Computed values

[r2SCAN on HSE06 geometries] baddeleyite-type hafnium(IV) oxide, La_Hf–Nb_Hf complex, charge +2, spin 1, about C1 symmetry, nucleus: O with 1 O at 2.09 Å and 4 Hf at 2.20 to 2.51 Å, 8.06 Å from the atom with the most spin: ¹⁷O quadrupole coupling constant = -6.80 MHz, net unpaired spin inside the atomic Voronoi polyhedron = 0.454 electrons